Ru(10-11) with one top-layer Ru atom replaced by O, O does not stay on-site when relaxed by RPBE on rescaled rev-vdW-DF2 geometries (remark: the same calculation in rev-vdW-DF2 missed its lab check on pure metals) → O_Ru defect formation energy with chemical potentials from gas-phase H2O minus H2 for O and the elemental solid for Ru 0.82 eV, segregation energy relative to the equivalent site 4.4 Å below the surface (negative if this site is favored) -3.25 eV
Si-doped stepped Rh(211) (one dopant atom on the Rh site 0.7 Å below the surface) by RPBE on rescaled rev-vdW-DF2 geometries (remark: the same calculation in rev-vdW-DF2 missed its lab check on pure metals) → substitutional energy of Si at the Rh site (μ_Si and μ_Rh from the pure solids) -2.01 eV, segregation energy relative to the equivalent site 4.5 Å below the surface (negative if this site is favored) -0.88 eV
Mg substituting for one Si atom at a depth of 0.5 Å in Si-terminated tetragonal MoSi2(112) by r2SCAN+rVV10 on rescaled rev-vdW-DF2 geometries (remark: the same calculation in rev-vdW-DF2 missed its lab check on pure metals) → substitutional energy of Mg at the Si site (μ_Mg and μ_Si from the pure solids) -0.08 eV, segregation energy relative to the equivalent site 4.4 Å below the surface (negative if this site is favored) -1.52 eV
Si-terminated C54-TiSi2(111) surface with one Si atom at 0.6 Å depth replaced by Ru, lattice parameters a < b < c, Ru moves off the lattice site on relaxation by RPBE on rescaled rev-vdW-DF2 geometries (remark: the same calculation in rev-vdW-DF2 missed its lab check on pure metals; the clean surface is partly reconstructed; metastable, as a structure with a displaced host atom lies lower) → substitutional energy of Ru at the Si site (μ_Ru and μ_Si from the pure solids) 0.90 eV, segregation energy relative to the equivalent site 4.4 Å below the surface (negative if this site is favored) -0.05 eV